According to DFT (PBEsol), Hg$_{2}$Cd$_{2}$MgS$_{5}$ (No. 44) (remark: without LO-TO splitting) has a highest Γ-point phonon frequency of 348 cm^-1.
According to PET-OMAD-S (machine-learned potential), InZr$_{2}$ (No. 194) (remark: without LO-TO splitting) has a highest Γ-point phonon frequency of 201 cm^-1.
At the MACE-MPA-0 (machine-learned potential) level, Au2SbTe (R-3m) (remark: without LO-TO splitting) shows a highest Γ-point phonon frequency of 108 cm^-1.
At the PET-MAD-S 1.6 (machine-learned potential) level, InMg$_{2}$NaSe$_{4}$ (No. 121) (remark: without LO-TO splitting) shows a highest Γ-point phonon frequency of 272 cm^-1.
According to SevenNet-0 (machine-learned potential), W$_{5}$Nb$_{2}$ (No. 166) (remark: without LO-TO splitting) has a highest Γ-point phonon frequency of 203 cm^-1.
At the PET-MAD-S 1.6 (machine-learned potential) level, TaWMo4Al2 (R-3m) (remark: without LO-TO splitting) shows a highest Γ-point phonon frequency of 307 cm^-1.
At the PET-OMat-S (machine-learned potential) level, CuNi$_{2}$Hf (No. 139) (remark: without LO-TO splitting) shows a highest Γ-point phonon frequency of 212 cm^-1.
According to PET-OMAD-S (machine-learned potential), Zn$_{5}$Pt$_{6}$Zr (No. 65) (remark: without LO-TO splitting) has a highest Γ-point phonon frequency of 229 cm^-1.